Calculated properties

Calculations on CdHgPF in P-6m2 with PET-MAD-S 1.6 (machine-learned potential) yield a formation energy of -0.78 eV per atom.

With PET-OMAD-S (machine-learned potential), we obtain for NbRu2Al in P4/mmm a formation energy of -0.57 eV per atom.

Calculations on AuZn2Ga2 in Ccc2 with PBE yield a formation energy of -0.06 eV per atom.

Calculations on WSeTe in P6_3mc with PBE (remark: doubtful: it includes the strain energy of another functional's geometry) yield a formation energy of -0.21 eV per atom.

Calculations on GaGe2SbTe5 in P3m1 with rVV10 yield a formation energy of -0.11 eV per atom.

Calculations on In3P2Sb in I-4m2 with PBE+D3(BJ) yield a formation energy of -0.12 eV per atom.

Calculations on ScGaN2 in R-3m with PBEsol yield a formation energy of -1.10 eV per atom.

Calculations on BeCu4O6 in R-3m with SevenNet-l3i5 (machine-learned potential) yield a formation energy of -0.75 eV per atom.

With PBE+D3(BJ), we obtain for MoReS4 in P-6m2 a formation energy of -0.69 eV per atom.

With PBE+U, we obtain for NaMn3O6F in R-3 a formation energy of -1.83 eV per atom.

With PBE, we obtain for LiBiHf2O6 in P4/mmm a formation energy of -2.47 eV per atom.

With PBE, we obtain for ZrIr4Ga in F-43m (remark: doubtful: it includes the strain energy of another functional's geometry) a formation energy of -0.24 eV per atom.